Computed values

vdW-DF-cx run on Zr2CN in #123, under uniaxial strain of +0.75% in the [100] direction finished: volume = 12 Å³/atom